Crystal; Space group; Case; Functional; Remark; net magnetic moment of the simulation cell (spin only) [μB]; Largest on-site spin moment [μB]
ordered WSe1.5S0.5; -; As incorporated on the S sublattice (AsS) in a sheet, x_As = 25%; DFT-LDA; doubtful; 0.000; 0.000
w-BN; #186; C incorporated on the N sublattice (CN), 1/18 substitution; DFT (PBE); doubtful; 0.405; 0.072
S2Se4Zr3; #164; P incorporated on the S sublattice (PS), 1/8 substitution; r²SCAN+D3(BJ); doubtful; 0.333; 0.053
Al3N7Sc4; #71; C incorporated on the N sublattice (CN) (next to 6 Al), x_C = 14.3%; MS2; doubtful; 0.214; 0.057